Computed values

When RhRb5TeO2 in No. 123 is calculated with r2SCAN meta-GGA, the me* is 0.77 m_e.